DFT results

Compound & System & Functional & Remark & Ground-state Bader charge of Ru [e] & Q_Bader of Ru (final state, incl. core-hole charge) [e] \\
\hline
pristine RuAl (110) facet & surface Ru atom (bonded to 6 Al and 4 Ru, and to 2 C of the adsorbate; 0.2 Å above the adsorbate-free surface's top heavy atom) beside intact adsorbed thiophene, at a coverage of 1.00/nm² & r2SCAN on r2SCAN+rVV10 geometries & at best metastable, as a reacted form is lower & -1.30 & -1.24 \\